Computed values

* orthorhombic Mo2 Pb1 Sn3 (space group Fmm2): BEEF-vdW ΔHf 0.17 eV per atom
* tetragonal Ru1 Ta1 V1 W1 (space group P4mm), -4.5% axial strain in the [110] direction: hybrid DFT (HSE06) calculated energy gap 0.00 eV
* TlHI2 (space group C2/c): rVV10 K0 14 GPa
* rhombohedral In2 N1 Sb1 (space group R3m): vdW-DF-C09 (remark: doubtful) electronic density of states near the Fermi level (within about 0.2 eV) 0.358 states/eV per atom, mean carrier speed at the Fermi energy 5.014 10⁵ m/s